First-principles data

## In4Al2N3As3 in Cm
SevenNet-l3i5 (machine-learned potential) results
volume: 19.8 Å³ per atom

## Ti3CoSi8 in Pm-3m
r2SCAN results
DOS within ~0.4 eV of EF: 0.615 states/eV per atom

## MoSnS2Te2, two-dimensional (2D) nanosheet, at the lattice parameters of MoReS2Te2
PBE results
DOS within ~0.2 eV of EF: 0.450 states/eV per atom

## Au5CuSn6 in P-3m1
PBEsol results
volume: 21.8 Å³ per atom

## Sr2PbMgNb2O9 in P-3m1, at 5 gigapascals
PBE results
ΔV/V0: -3.342 %

## MgCdZnO3 in Imm2
PBE results
unit-cell parameter a: 3.373 Å
lattice parameter b: 3.384 Å
c lattice constant: 14.43 Å
mass per unit volume: 5.045 g/cm³
average distance from each atom to its closest neighbor: 2.040 Å
minimum distance from O to its nearest neighbors: 1.997 Å

## GeZn3O4 in P3m1
LDA results
effective mass of electrons: 0.25 mₑ

## BaTiO2S in Pm, ε_[010] = -2.4%, uniaxial
r2SCAN results
remark: doubtful
effective mass of electrons: 1.24 mₑ

## PdCo3Si4 in R3
PBE results
DOS within ~0.2 eV of EF: 0.434 states/eV per atom
G_Hill: 83.04 GPa
aggregate Young's modulus Y (VRH): 218.7 GPa
elastic constant C11: 312.0 GPa
elastic constant C12: 138.4 GPa
elastic constant C13: 141.0 GPa

## FeCoNi2 in Cm
LDA results
remark: doubtful
DOS within ~0.2 eV of EF: 1.041 states/eV per atom
spin polarization near EF: -48.73 %

## Li9Sn4 in P63/mmc, ε_biax = +0.8% in the (0001) plane
PBE+D3 results
theoretical band gap: 0.00 eV

## ZrSeTe, sheet, -0.8% uniaxial strain in its plane, at right angles to a shortest lattice vector
PBEsol results
average distance from each atom to its closest neighbor: 2.731 Å
thickness between the outermost atoms: 3.404 Å
minimum distance from Te to its nearest neighbors: 2.893 Å
distance from Te to its farthest first-shell neighbor: 2.899 Å
resulting in-plane strain in the transverse direction: 0.127 %